First-principles data

With r²SCAN, we obtain for EuTaCN in No. 160 a largest atomic moment of 6.43 μB, a magnetisation of 0.00 T, a size of the spin polarisation at Fermi level of 0.0 % and a lead of parallel spins over the best other order of -22 meV per magnetic atom.
Calculations on MnSbO2(OH) in No. 9 with r2SCAN+U yield a largest atomic moment of 4.15 μB and a lead of parallel spins over the best other order of -16 meV per magnetic atom.
With r2SCAN+U, we obtain for LiCrMoO4 in No. 15 a largest atomic moment of 2.43 μB, a magnetisation of 0.00 T and a lead of parallel spins over the best other order of -37 meV per magnetic atom.
Calculations on MnSnO4 in P21/c with r2SCAN+U yield a largest atomic moment of 2.61 μB, a magnetisation of 0.00 T and a lead of parallel spins over the best other order of -8 meV per magnetic atom.
Calculations on CuCrSnSe4 in Imma with r²SCAN yield a largest atomic moment of 2.93 μB, a magnetisation of 0.00 T and a lead of parallel spins over the best other order of -16 meV per magnetic atom.
Calculations on Cs6Fe2O5 in No. 12 with r²SCAN yield a largest atomic moment of 3.10 μB, a magnetisation of 0.00 T and a lead of parallel spins over the best other order of -102 meV per magnetic atom.
Calculations on BiCoO3 in P21/c with r2SCAN+U yield a largest atomic moment of 2.56 μB, a magnetisation of 0.27 T, a size of the spin polarisation at Fermi level of 15 % and a lead of parallel spins over the best other order of 9 meV per magnetic atom. When BiCoO3 (tetragonal, P4mm) is measured, the ordered moment is 2.93 μB (for Co, 300 K).
Calculations on RbAgBr3 in No. 14 with r²SCAN yield a largest atomic moment of 0.27 μB, a magnetisation of 0.00 T and a lead of parallel spins over the best other order of -24 meV per magnetic atom.
Calculations on Ca2Cu3O4Cl2 in I4/mmm with r²SCAN (remark: the magnetic order is undecided) yield a largest atomic moment of 0.66 μB, a magnetisation of 0.07 T and a lead of parallel spins over the best other order of -61 meV per magnetic atom.
With r²SCAN, we obtain for Gd2HgSe4 in No. 122 a largest atomic moment of 6.98 μB, a magnetisation of 0.00 T and a lead of parallel spins over the best other order of -1 meV per magnetic atom.
With r2SCAN+rVV10, we obtain for EuInBS4 in No. 82 (remark: the magnetic order is undecided) a largest atomic moment of 6.83 μB, a magnetisation of 0.56 T and a lead of parallel spins over the best other order of 0.0 meV per magnetic atom.
With GGA-PBE, we obtain for VWC2 in No. 194 a largest atomic moment of 0.47 μB, a magnetisation of 0.00 T, a size of the spin polarisation at Fermi level of 0.0 % and a lead of parallel spins over the best other order of -9 meV per magnetic atom.